Calculated properties

PBEsol on r²SCAN geometries predicts that Si on Mo's site in MoN (Pnma) (rich limits set by the pure elements or spontaneous vacancies, ignoring other compounds) (remark: not checked against measurements; the perfect host can distort, which makes this less sure; may not be converged with the cell's size) has a solution energy (Mo-rich, Si from bulk Si) of 1.59 eV and a solution energy (N-rich, Si from bulk Si) of 0.52 eV.

RPBE//r²SCAN+rVV10 gives the reaction H(surface) + HBr(g) → Br(surface) + H2(g) on Si(110), with one H on each top Si atom, after replacing 9.6 H per nm² by Br (1.25 nm² cell) (remark: r2SCAN+rVV10 missed its lab check on metals; a rebuilt layer, which a real surface needn't reach) a mean reaction energy (from zero up to this coverage) of -0.27 eV and a mean reaction energy (from 7.2 per nm² up to this coverage) of 0.19 eV.

ωB97M-V/SMD//B3LYP-D4 with 12 explicit outer waters gives Zn(C5H8NO2)(H2O)4⁺ (aq) (octahedral, singlet, ligand bound by 1 amine N and 1 carboxyl O; ligand, in any protonation state: L-prolinate) a total intrinsic atomic orbital charge on the outer waters of 0.26 e.

r²SCAN gives Ni diffusing by the vacancy mechanism in cubic zirconium nitride (ZrN) (Fm-3m) (on N's site, paired with a vacancy of N) a Bader charge of Ni (at the transition state) of -1.41 e, a magnetic moment of Ni (at the transition state) of 0.0 μB, a relaxation volume (at the transition state) of 15.9 Å³, a shortest Ni-N distance (at the transition state) of 1.95 Å and a shortest Ni-Zr distance (at the transition state) of 2.37 Å.

RPBE//rev-vdW-DF2 gives the surface reaction MoO2Cl2* + SiCl3* ⟶ MoO2Cl* + SiCl4* on the Si-terminated Mo3Si(110) slab (remark: this method puts whole depositions too far uphill) a reaction energy (each species adsorbed separately) of 0.19 eV.

ωB97M-V/SMD//B3LYP-D4 with 12 explicit outer waters predicts that the acid dissociation [Zn(C2H6O7P2)(H2O)4] ⇌ [Zn(C2H5O7P2)(H2O)4]⁻ + H⁺ in water (ligand, in any protonation state: 1-hydroxyethane-1,1-diphosphonate) (remark: this method missed its lab check; the method's mean absolute error on like measurements is 1.6 log units) has a pKa at 25 °C of -0.3 and a standard Gibbs energy of reaction at 25 °C of -1.7 kJ/mol.

r²SCAN with semicore states predicts that an O atom (bonded to 2 In and 1 Ga at 1.97 to 2.21 Å) in amorphous In-Ga-Zn-O (In:Ga:Zn = 2:2:1) (defect-free, quenched sample 5) (remark: such values missed their lab check; a learned potential made the glass) has a quadrupole coupling C_Q of ¹⁷O of 1.36 MHz.

HSE06 on r²SCAN geometries predicts that InAs (F-43m) with Si on 3.7% of the In sites (6.6×10²⁰ cm⁻³) (periodic array of neutral dopants, at the undoped r2SCAN+rVV10 lattice, no spin-orbit coupling) (remark: this method missed its lab check) has a rise of the absorption edge (undoped host with as many electrons in rigid bands) of 1.514 eV, an optical effective mass (undoped host with as many electrons in rigid bands) of 0.233 m_e and a unscreened plasma energy (undoped host with as many electrons in rigid bands) of 1.97 eV.

r²SCAN+rVV10 gives La/Ga co-doped SrTiO3 perovskite (4 La replacing Sr and 4 Ga replacing Ti per 8 f.u.) (one quasi-random cell, stress-free, space group P1) (remark: not checked against measurements) an effective coordination number of La of 10.1, a largest displacement of La from its ideal site of 0.09 Å, a mean bond length of Ti of 1.946 Å, a shortest bond of Ti of 1.885 Å, an effective coordination number of Ti of 6 and a largest displacement of Ti from its ideal site of 0.04 Å.

PBE0-D3(BJ)//ωB97X-D3(BJ) gives the gas-phase dissociative electron attachment e⁻ + SnF4(NCMe) → SnF4⁻ + MeCN (NCMe: acetonitrile) (remark: not checked against measurements) a thermochemical threshold energy at 0 K of -1.73 eV.

ωB97M-V//PBE0-D3(BJ) gives the gas-phase reaction TiCl3(iPr-amd) → TiCl3 + iPr-amd (iPr-amd: N,N'-diisopropylacetamidinato) (remark: not checked against measurements; unsure, as CCSD(T) disagrees) a bond dissociation enthalpy at 298 K of 325.6 kJ/mol, a Gibbs energy of reaction at 298 K and 1 bar of 265 kJ/mol, a Gibbs energy of reaction at 500 K and 1 bar of 223 kJ/mol and a Gibbs energy of reaction at 700 K and 1 bar of 182 kJ/mol.

ωB97M(2)//PBE0-D3(BJ) gives the gas-phase reaction Zr(MeCp)2Me(OMe) + NH3 → Zr(MeCp)Me(NH2)(OMe) + MeCpH (remark: not checked against measurements; the barrier from the reactants' complex may be much higher) an activation enthalpy at 298 K (one step, from separated reactants) of 150.5 kJ/mol.